Simulation summary

Task: estimate the hybrid DFT (HSE06) result for the (010) facet of triclinic C6H12Ga4O18P6 (space group P-1) (Ga termination above O, from the bulk band edges).
Answer: ionization potential 8.60 eV